Calculated properties

HISS gives an O vacancy in amorphous InGaZnO4 (168-atom sample no. 2) (remark: a learned potential made the glass; not checked against measurements) a CTL (+2/0) depth from the CBM, most stable site at each charge of -0.01 eV.